When Sc substituting for Ti in TiTaNb (P3m1) (1 in 9) is calculated with PBEsol, the density of states within about 0.4 eV of the Fermi level is 1.415 states/eV per atom. When a neutral V<sub>As</sub> center (site 1 of 2) in AsIn<sub>3</sub>N<sub>2</sub> (Cm) (36-atom cell) is calculated with HSE12, the density of states within about 0.4 eV of the Fermi level is 0.081 states/eV per atom. We ran LDA on a Ga<sub>Si</sub> center in Ni<sub>2</sub>Si<sub>2</sub>Zr (I4/mmm) (5.56% Ga) and found that its density of states within about 0.4 eV of the Fermi level is 0.616 states/eV per atom. We ran mBEEF on CRhTa<sub>2</sub> (R-3m) and found that its density of states within about 0.4 eV of the Fermi level is 0.532 states/eV per atom.